Within r2SCAN+rVV10, the point defect H(i) in Ba2In2Bi3 (space group C2/m) (remark: in a cell of 14 atoms) is found to have a binding energy of a single interstitial H atom of -0.24 eV and a volume occupied by a single inserted H atom of -10.6 Å³.

Within r2SCAN+rVV10, the (001) surface of BaAg2GeS4 (space group I-42m) is found to have an E_vac − E_VBM of 5.23 eV.

Within BEEF-vdW, rhenium triboride (space group P-6m2) (compare: mixture) is found to have an energy of formation ΔEf at the BEEF-vdW level of -0.285 eV atom⁻¹, a formation energy uncertainty from the BEEF-vdW ensemble of 0.069 eV atom⁻¹, an uncertainty in the energy above the competing-phase mixture of 16 meV per atom and a fraction of ensemble samples in which its formation from the competing phases is energetically favourable of 2 %.

NaBa4B3N6 (space group Im-3m) was studied in r2SCAN+rVV10, where its density equals 4.68 g/cc, its energy above the convex hull of competing phases equals -44 meV per atom and its cohesion energy equals 5.35 eV atom⁻¹. When it is measured, the density is 4.61 g/cm³ (cubic, calculated from X-ray cell).

Within r2SCAN meta-GGA, the (10-2) surface of Na2Sr4(O2)5 (space group P-1) is found to have a surface energy σ of 0.39 J m-2.

Cu15Sn16I (space group R-3m) was studied in a learned potential, on slabs that it relaxed and DFT didn't, where its ⟨γ⟩_Wulff (MLIP-relaxed slabs, not DFT-relaxed) equals 0.65 J m-2, its fractional contribution of the dominant facet family to the Wulff surface area, using MLFF-relaxed rather than DFT-relaxed slabs equals 56 %, its Wulff shape flatness (MLIP-relaxed slabs, no DFT relaxation) equals 2.4, its equilibrium crystal shape (ECS) elongation from MLFF-relaxed slabs without DFT relaxation equals 1 and its equilibrium morphology sphericity (slabs optimised by ML potential, not by DFT) equals 0.79.

Hg2SnSe4 (space group I-4) was studied in r2SCAN+rVV10, where its density equals 7.04 g/cc, its energy above the convex hull of competing phases equals 12 meV per atom and its cohesion energy equals 2.55 eV atom⁻¹. Experiment gives Hg2SnSe4 (I-4) a density of 7.13 g/cm³ (thiogallate (defect chalcopyrite), calculated from lattice parameters, X-ray).

Pb2MgNb2O10 (space group P21) was studied in HSE06 hybrid DFT, where its calculated band-gap energy equals 1.77 eV.